tetragonal MnVRh₂ (P4/mmm, no. 123), (2,2) superlattice by MACE-MPA-0 (machine-learned potential) (remark: not the ground state) → volume 14.0 Å3/atom